crystal	symmetry	case	method	remark	result
Hf2Sn2S7Se	Pm	Bi substituting for Sn (next to 4 S and 2 Se), 1 in 4	SOGGA11	doubtful	M_tot per cell 0.000 Bohr magnetons; maximum site-projected spin moment 0.000 Bohr magnetons
monoclinic SnGe4Si	Cm	(010) surface plane, H-terminated 8.2 Å slab	r2SCAN+D3(BJ)	doubtful: it includes the strain energy of another functional's geometry	E_surf with the bulk solid and H2 molecules as reference states 0.401 J m⁻²
TaNb3Al12	P2/m	neutral Ta-on-Al antisite (site 3 of 6), 32-atom cell, from the pure elements	BEEF-vdW	doubtful: it includes the strain energy of another functional's geometry	energy of formation 1.85 eV
Fe3Al4	C2/m	Sn substituting for Al (10-fold site), 4.17% Sn	r²SCAN	-	near-Fermi-level density of states (DOS, window half-width ≈ 0.4 eV) 0.403 states/eV per atom; near-E_F spin polarization -33.34 %; M_tot per cell 34.65 Bohr magnetons; maximum site-projected spin moment 2.316 Bohr magnetons
orthorhombic La2RuN3	Immm	neutral vacancy on the lanthanum sublattice (V_La), cell size N_atoms = 30	HSE	-	near-Fermi-level density of states (DOS, window half-width ≈ 0.4 eV) 0.390 states/eV per atom
tetragonal CdIn2SiAs4	I-42m	-	GGA-PBEsol	-	ΔH_f -0.14 eV per atom
orthorhombic TaRhGe	Pnma	(010) surface plane, t_film = 7.7 Å	r²SCAN	-	mean NN distance 2.503 angstrom; film thickness (nucleus to nucleus) 6.473 angstrom; minimum interatomic distance 2.384 angstrom
wolframite-type InVO4	P2/c	Fe substituting for In, 1 in 4	r²SCAN	-	M_tot per cell 5 Bohr magnetons; maximum site-projected spin moment 3.922 Bohr magnetons